At the transition-state theory on RPBE//r2SCAN+rVV10 level, the reaction SiH2Cl2(g) → SiHCl2* + H* (dissociative adsorption) at the two atoms of one dimer (bare Si and bare Si) on 2×1 reconstruction of the clean Si(001) surface (2.36 nm² surface cell) (remark: r2SCAN+rVV10 missed its lab check on barriers) shows a log10 of the rate of crossing the barrier in s⁻¹ (from the gas at 1 Torr, per free site, 400 °C) of -1.9, a log10 of the rate of crossing the barrier in s⁻¹ (from the gas at 1 Torr, per free site, 600 °C) of -1.1, a log10 of the rate of crossing the barrier in s⁻¹ (from the gas at 1 Torr, per free site, 800 °C) of -0.6 and a log10 of the rate of crossing the barrier in s⁻¹ (from the gas at 1 Torr, per free site, 1000 °C) of -0.2.